Calculations on diethyl disulfide adsorbed on clean (111) surface of copper (A = 0.88 nm² per cell) with r²SCAN+rVV10 (remark: crowded by its periodic images) yield a d(S_ads–Cu_surf), shortest of 2.32 Å and a Bader charge of the adsorbate of 0.06 e.